Simulation summary

hexagonal Ca5Mg(11-20) slab [P-6m2, #187], thickness t = 7.6 Å by r²SCAN -> mean nearest-neighbor separation 3.565 Å, geometric slab thickness excluding atomic radii 5.945 Å, minimum atomic pair distance r_min 3.020 Å
Pd6Ag5Sn [P2/m], neutral Pd-on-Ag antisite (next to 2 Ag, 8 Pd and 2 Sn), 24-atom cell, from the pure elements by GGA-PBEsol -> energy of formation 0.03 eV
tetragonal Sc3CoZn2(110) slab [P4/mmm, #123], thickness t = 4.5 Å by BEEF-vdW (remark: doubtful: it includes the strain energy of another functional's geometry) -> specific surface energy 1.33 J m⁻²
Fe6CoSi [P4/mmm], Sb substituting for Si, 1 in 4 by r²SCAN -> substitution energy E_sub 1.58 eV
monoclinic SrPb2O2Cl2 [C2/m, #12] by HSE -> theoretical bandgap energy 3.37 eV
orthorhombic K2PtSb2 [Cmcm, #63] by HSE -> formation energy -0.57 eV per atom
Ta2Nb5 [C2/m], Sn substituting for Nb (next to 9 Nb and 5 Ta), 1 in 20 by MS-B86bl (remark: doubtful: it includes the strain energy of another functional's geometry) -> substitution energy E_sub -0.58 eV
tetragonal Au2In2SnSb [P-4m2, #115] by GGA-PBEsol -> electronic DOS in a window of about ±0.4 eV centered on the Fermi energy 0.407 states/eV per atom
tetragonal Ti5Pd3 [P4/mmm, #123] by SevenNet-0 (machine-learned potential) (remark: doubtful: it relaxed to a cell whose proportions differ from the given one's by over 8%) -> C44 20.05 GPa, Poisson's ratio (Voigt–Reuss–Hill average) 0.437, polycrystalline longitudinal elastic wave velocity v_l 4.943 km s⁻¹, S-wave velocity of the polycrystalline material 1.650 km s⁻¹, Debye temperature (elastic) 221.1 K
tetragonal YMn2GeSi(100) slab [I4mm, #107], thickness t = 7.7 Å by HSE (remark: doubtful: it includes the strain energy of another functional's geometry) -> specific surface energy 1.62 J m⁻²
K4I3Cl [Pm-3m] by LAK -> theoretical bandgap energy 4.62 eV
tetragonal ScNiC2 [P4/nmm, #129] by HSE -> theoretical bandgap energy 0.00 eV